DFT results

[MACE-MPA-0 (machine-learned potential)] Pt2Cu3Al5 [P4/mmm, #123]: V/N = 13.8 Å^3/atom
[rev-vdW-DF2+U] Cs2CrClBr5 [I4mm], -2.4% biaxial strain in the (001) plane: net magnetization = 0.30 μB/atom
[MS-B86bl] ScZrP2 [R-3m, #166]: density of states within about 0.4 eV of the Fermi energy = 0.347 states/eV per atom
[MACE-MPA-0 (machine-learned potential)] Mn2CoNi9 [P4/mmm, #123]: modulus of rigidity (Hill average) = 101.5 GPa, E_VRH = 259.9 GPa, elastic constant C11 = 289.5 GPa, elastic constant C12 = 151.9 GPa, elastic constant C13 = 148.8 GPa, elastic constant C33 = 291.7 GPa
[r²SCAN] Hf4Ga2GeC [P-3m1, #164]: V/N = 17.7 Å^3/atom
[r²SCAN+rVV10] MoO3 (molybdic oxide) [Cmcm, #63]: heat of formation = -2.05 eV per atom [observed: MoO3 (Pnma): formation enthalpy = -756.1 kJ/mol (298 K)]
[DFT-LDA] SnMo3S2Se6 [P-6m2]: density of states within about 0.4 eV of the Fermi energy = 0.201 states/eV per atom
[r²SCAN] Co4Ni3 [I4/mmm, #139]: net magnetization = 1.34 μB/atom
[PET-OMat-S (machine-learned potential)] Cr2PtPdNi2 [P4/mmm, #123] (remark: not the ground state): V/N = 12.6 Å^3/atom
[DFT-LDA] W3ZrS7Te [P3m1, #156], at 2 GPa (remark: doubtful: the average over energy may be far from the value at the Fermi level itself, and can even change the other way): density of states within about 0.4 eV of the Fermi energy = 0.159 states/eV per atom
[PBEsol+DMFT] CoReO4 [Cmmm]: largest long-lived d-shell local moment in the paramagnetic state = 0.253 Bohr magnetons, max. d-shell μ_inst = 1.290 Bohr magnetons, quasi-particle mass in units of the bare band mass = 1.244
[SCAN] Mo3ReSe4Te4 [Pm, #6]: calculated Eg = 0.00 eV
[HISS] MnRu5Sn6 [C2/m, #12]: density of states within about 0.4 eV of the Fermi energy = 0.252 states/eV per atom, spin polarisation near the Fermi level = -20.62 %, largest local spin magnetic moment μ_spin = 4.243 Bohr magnetons
[GGA-PBEsol] MnFe8Pd3 [Pmmm, #47]: compression modulus = 189 GPa
[GGA-PBEsol] NbMoB2 [Amm2, #38], on the lattice of CrMoB2: density of states within about 0.2 eV of the Fermi energy = 0.330 states/eV per atom, average electron speed at the Fermi level = 6.383 10⁵ m/s
[r²SCAN] Cs2WO3 [P-62c]: effective mass of electrons = 1.92 m0
[mTASK] Ga5P2AsSb2 [I-4m2]: calculated direct band gap = 1.240 eV
[HSE] corundum-type vanadium trioxide, +0.5% biaxial strain in the (11-20) plane: largest local spin magnetic moment μ_spin = 1.897 Bohr magnetons [observed: unstrained V2O3 (R-3c): ordered moment = 1.2 μB (for V)]
[rVV10] C6H3I3 [P212121], at 6 GPa (remark: without LO-TO splitting): highest phonon wavenumber at q = 0 (without LO–TO splitting) = 3126 cm-1
[PET-MAD-S 1.6 (machine-learned potential)] Pt2ZnSi2 [P-3m1], at 8 GPa: elastic constant C11 = 180.0 GPa, elastic constant C12 = 233.3 GPa, elastic constant C13 = 141.2 GPa, elastic constant C33 = 195.0 GPa, elastic constant C44 = 50.82 GPa
[optB86b-vdW] Y2ZrO3 [P-3m1, #164]: density of states within about 0.2 eV of the Fermi energy = 0.408 states/eV per atom
[rVV10] SnH3BrClF [Pnma, #62]: wavenumber of the lowest-lying optical phonon at the Brillouin zone centre (negative if imaginary) = 14.98 cm-1
[rev-vdW-DF2] NbTi2S2Se4 [P3m1, #156]: density of states within about 0.2 eV of the Fermi energy = 0.469 states/eV per atom
[HSE12s] Sc3Ti3P2As3Sb [Cm], on the lattice of Y3Sc3P2As3Sb: density of states within about 0.4 eV of the Fermi energy = 0.385 states/eV per atom
[HSE] Ag2Li2TiS4 [I-42m, #121], +1% uniaxial strain along [001]: strong optical absorption onset E_onset at 10 μm⁻¹ = 3.370 eV, R at 589 nm = 17.06 %, real part of the complex refractive index at 589 nm = 2.407, 589 nm extinction coefficient = 0.000, real part of the complex refractive index at 193 nm = 1.402, 193 nm extinction coefficient = 0.917
[GGA-PBEsol] VZn5Ag2 [I4/mmm, #139]: polycrystalline transverse sound velocity = 2.364 km/s, θD from elastic constants = 323.9 K
[HSE] PtNi2CuCo4 [P4mm, #99] (remark: doubtful: the cell isn't fully relaxed): net magnetization = 1.27 μB/atom
[RPA@r²SCAN] TaGe [F-43m, #216]: heat of formation = 1.08 eV per atom
[GGA-PBEsol] Cs4CdSc2Cl12 [R-3m, #166] (remark: doubtful): effective mass of electrons = 1.87 m0
[MS1] Mn4N (tetramanganese nitride) [Pm-3m, #221], +1.5% biaxial strain in the (110) plane: net magnetization = 2.03 μB/atom [observed: unstrained Mn4N (ε, Pm-3m): saturation moment per atom = 0.228 μB (77 K, magnetic measurement)]
[rMS-RPBEl] LaWO4 [C2/c, #15], +2% biaxial strain in the (010) plane: density of states within about 0.4 eV of the Fermi energy = 0.467 states/eV per atom
[HSE06@PBE] HfZrO2Se2 [Pmm2, #25], at 4 GPa: calculated Eg = 1.79 eV